{"formula": "a-SiO2 terminated by OH at an areal density of 4.1 nm⁻²", "case": "band of the antisymmetric Mo-O stretch of O bonded to Mo and Si (mixed with the Si-O stretch of OH bonded to Si; one mode per cell) at the reacting site after the step O-H* + O-MoCl4* → (O)2MoCl3* + HCl (earlier: MoCl5 binds at O-H and loses Cl as HCl), 1.5 nm² supercell", "xc": "DFT-PBEsol", "remark": "one small patch, and a learned potential made the glass; the product may have lower forms", "mean bond length ⟨r⟩ of the stretching bonds [angstrom]": 1.803}
{"formula": "otherwise H-covered Si(001)-2×1", "case": "band of the antisymmetric Si-H stretch of SiH3 bonded to Si (4 modes per cell) at the reacting site after the step Si2H6(g) → SiH3* + SiH3* (at the two atoms of one dimer (bare Si and bare Si)), 2.4 nm² cell", "xc": "DFT-PBEsol", "remark": "the product may have lower forms", "mean bond length ⟨r⟩ of the stretching bonds [angstrom]": 1.500}
{"formula": "(0001) surface of β-Si3N4 bearing 6.0 NH2 and 6.0 NH per square nanometer", "case": "band of the symmetric N-H stretch of NH2 bonded to Si (one mode per cell) at the reacting site after the step Mo(CO)6 → Mo(CO)5* + CO, 1.5 nm² supercell", "xc": "r2SCAN+rVV10", "remark": "the product may have lower forms", "mean bond length ⟨r⟩ of the stretching bonds [angstrom]": 1.013, "axial component of the bond's Cartesian interatomic force constant [eV/Å²]": 41.5}